DFT results

monoclinic SnTiHf₂S₈ (No. 10) was studied in PBE+D3(BJ), where its cell parameter a equals 8.369 angstrom, its lattice parameter b equals 3.562 angstrom, its c equals 8.523 angstrom, its theoretical density equals 5.112 g/cm3, its nearest-neighbor distance averaged over all atoms equals 2.488 angstrom and its cell angle beta (conventional cell) equals 94.33 deg.
A neutral C vacancy in cubic Hf₄C₃N (No. 221) (relative to the pure elements, supercell of 32 atoms) was studied in DFT (PBE), where its formation energy E_f equals 1.53 eV.
Within r2SCAN meta-GGA, a neutral Zn vacancy (site 3 of 6) in trigonal Zn₆SSe₅ (No. 156) (supercell size: 48 atoms) (remark: doubtful) is found to have a total spin magnetic moment of the cell of 0.273 Bohr magnetons and a largest on-site spin moment of 0.031 Bohr magnetons.
rhombohedral Sn₂Co₃S₂ (No. 166) was studied in PET-OMat-S (machine-learned potential), where its formation energy equals -0.36 eV per atom.
A (0001) film of MgTiO3 (about 9 Å thick, with Sn for the outermost Ti) was studied in DFT (PBE), where its VBM depth below vacuum equals 5.69 eV.
An isolated sheet of monoclinic VBiP₂Br₂ (No. 6) (layer count 1) was studied in PBE+D3(BJ) (remark: doubtful), where its density of states within about 0.2 eV of the Fermi energy equals 0.332 states/eV per atom and its electron spin polarization in an energy window around EF equals 63.22 %.
Within DFT (PBE), NbMo3Co8 (P-4m2) is found to have a cell volume per atom of 12.3 Å3/atom.
A neutral Hf vacancy in CuHf2Sb3 (P-4m2) (24-atom cell) was studied in DFT (PBE), where its average outward displacement of the defect's nearest neighbors equals -0.018 angstrom and its maximum host-atom displacement Δr_max equals 0.234 angstrom.
Within DFT (PBEsol), Ni substituting for Au in LaAuO2 (R-3m) (14.3% Ni) is found to have a cell parameter a of 3.848 angstrom, a c of 17.50 angstrom, an average bond length at the dopant site (2 nearest neighbors) of 1.759 angstrom and a relative variation of the volume per atom of -1.471 %.
Within RPBE, orthorhombic ordered Hf₀.₂₅Ti₀.₇₅ (No. 44) is found to have a theoretical band gap of 0.00 eV.
Within mBJ, Ti-site vanadium in orthorhombic TiMgN₂ (No. 62) (V doping level: 25%) is found to have a total spin magnetic moment of the cell of 1 Bohr magnetons and a largest on-site spin moment of 0.794 Bohr magnetons.
Within DFT (PBE), the (112̄0) surface of rhombohedral AlInMgO₄ (No. 160) (film thickness 8.3 Å) is found to have a theoretical band gap of 1.79 eV.